DFT results

formula; symmetry; functional; B_0 [GPa]
Fe4Co4Pt; Imm2; PET-OMat-S (machine-learned potential); 154
Al2Cu3Ag2; P3m1, #156; DFT-PBEsol; 125
TiVN2; P4/mmm; SevenNet-l3i5 (machine-learned potential); 274
PbCu4GeS4Se2; Cm, #8; PET-OMat-S (machine-learned potential); 61
Al5P2AsSb2; R3m; MACE-MPA-0 (machine-learned potential); 72
ordered K0.5Na2.5P; P-6m2, #187; DFT-PBEsol; 23
Pd2Y3; P4/mbm, #127; SevenNet-l3i5 (machine-learned potential); 71
MgSrBa2; P4/mmm, #123; SevenNet-0 (machine-learned potential); 14
SnCo3Nb2; P63/mmc, #194; DFT-PBEsol; 220
ordered Hg0.2Zn0.8Te; R3m, #160; PET-OMAD-S (machine-learned potential); 46
ZnLiRbO2; C2/m, #12; DFT-PBEsol; 61
Cs2PdH4; P42/mnm; SevenNet-l3i5 (machine-learned potential); 9
InNaAs; P-1, #2; DFT-HSE06; 31
NpO (neptunium(II) oxide); Fm-3m, #225; SevenNet-l3i5 (machine-learned potential); 174
Ca3MgS2O2; Cmmm; DFT-r2SCAN; 76
Nb5Ta; F-43m, #216; HISS; 201
Hf4C2AsS; P-6m2, #187; DFT-PBEsol; 185
Sr2OTe; Cmcm, #63; DFT-PBEsol; 44
Ag3TeSe3F; R3m, #160; SevenNet-0 (machine-learned potential); 31
Cu6NiSc2; C2/m, #12; DFT-PBEsol; 130
Ga2AsBi; I-42d, #122; DFT-PBEsol; 53
BeZn4Se3Te2; Imm2; DFT-PBEsol; 61
In2ScN3; Immm, #71; DFT-r2SCAN; 194
Fe3MnHf4; P4/mmm, #123; DFT-PBEsol; 184